Simulation summary

crystal; case; theory; remark; result
Si on Hf's site in a stack of amorphous HfO2 between TiN(001) electrodes with 5.2 more O per nm²; 3.1 Å from the electrode's outer plane at interface 1, in the amorphous HfO2, at a site bonded to 1 N + 7 O, 8.6×10¹³ per cm²; PBEsol; "one site in one model; the defect moves or rebonds away from this site"; "number of electrons donated to the metal gate by the defect, Bader partitioning -0.04; Bader charge on Si 3.21 e"
La substituting for Al in a stack of amorphous Al2O3 sandwiched between Mo(110) electrodes, with 6.2 nm⁻² of excess O; 2.4 Å from the outer electrode plane, interface 1, nearest neighbours 5 O, 8.9×10¹³ per cm²; r2SCAN; one site in one model; "number of electrons donated to the metal gate by the defect, Bader partitioning 0.03; d(La–O), shortest bond of the La atom 2.21 Å; Bader charge on La 1.98 e"
Ti_Si substitution in the TiN(001)/amorphous SiO2/TiN(001) sandwich containing 1.7 extra O per nm²; interface #1, 2.1 Å from the electrode's outermost atomic layer, first shell of 1 N and 3 O, 8.6×10¹³/cm²; r2SCAN; one site in one model; "number of electrons donated to the metal gate by the defect, Bader partitioning -0.53; d(Ti–O), shortest bond of the Ti atom 1.85 Å; Bader charge on Ti 2.10 e"
W on Al's site in a stack of amorphous Al2O3 between W(110) electrodes with 6.2 more O per nm²; 2.4 Å from the outer electrode plane, interface 1, nearest neighbours 4 O, 8.8×10¹³ per cm²; PBEsol; "one site in one model; includes another atom's leaving its site"; "number of electrons donated to the metal gate by the defect, Bader partitioning 0.48; Bader charge on W 1.87 e"
an O vacancy in a stack of amorphous SiO2 between Ru(0001) electrodes with 1.1 more O per nm²; 2.0 Å from the electrode's outer plane at interface 1, at a site bonded to 1 Ru + 1 Si, 10.5×10¹³ per cm²; LAK; one site in one model; number of electrons donated to the metal gate by the defect, Bader partitioning 0.53
O vacancy in a TiN(111)/orthorhombic Hf0.5Zr0.5O2/TiN(111) stack with 5.6 extra O atoms per nm²; sheet concentration of 6.3×10¹³ cm⁻² in orthorhombic-phase Hf0.5Zr0.5O2, 3.8 Å from the electrode's outer atomic plane at interface 2, site with bonds to 1 Hf and 2 Zr; r2SCAN; one site in one model; "number of electrons donated to the metal gate by the defect, Bader partitioning 0.00; smallest Zr-Zr separation across the vacancy 3.41 Å"
vacancy on an O site in an W(110)/a-HfO2/W(110) stack enriched by 6.2 O atoms per square nanometre; interface #1, 1.5 Å from the electrode's outermost atomic layer, first shell of 1 Hf and 2 W, 8.8×10¹³/cm²; r2SCAN; one site in one model; "number of electrons donated to the metal gate by the defect, Bader partitioning 0.96; smallest W-W separation across the vacancy 2.76 Å"
oxygen vacancy in TiN(001)/a-ZrO2/TiN(001) stack with 5.2 extra O atoms per nm²; interface #1, 1.9 Å from the electrode's outermost atomic layer, first shell of 1 Ti and 2 Zr, 8.6×10¹³/cm²; HSE06; "one site in one model; only metastable here"; number of electrons donated to the metal gate by the defect, Bader partitioning 0.84
vacancy on an O site in an Mo(110)/a-SiO2/Mo(110) stack enriched by 1.8 O atoms per square nanometre; interface #2, 1.6 Å from the electrode's outermost atomic layer, first shell of 3 Mo and 1 Si, 8.9×10¹³/cm²; HSE06; "one site in one model; only metastable here"; number of electrons donated to the metal gate by the defect, Bader partitioning 0.46
O_i in an m-HfO2(010) stack with Mo(110) electrodes on both sides; 1.4 Å from the outermost electrode layer at interface 2, areal density 9.4×10¹³ cm⁻²; HSE06; one site in one model; "number of electrons donated to the metal gate by the defect, Bader partitioning -0.89; Bader charge on O -1.35 e"
V_O in a TiN(001)/a-Al2O3/TiN(001) stack; interface #1, 2.2 Å from the electrode's outermost atomic layer, first shell of 3 Al and 1 Ti, 8.6×10¹³/cm²; r2SCAN; one site in one model; "number of electrons donated to the metal gate by the defect, Bader partitioning 0.16; smallest Al-Al separation across the vacancy 2.93 Å"